crystal	space group	functional	max. atomic moment [μ_B]	magnetic polarization J [T]	energy by which FM order is favored over the best competing order [meV per magnetic atom]
intermetallic YCr₂Ga	#225	r2SCAN+rVV10	3.80	0.00	-740